Calculations on L10 FePt (P4/mmm) (+1% biaxial strain in the (001) plane) with PBEsol yield a strain normal to the (001) plane of -1.046 %.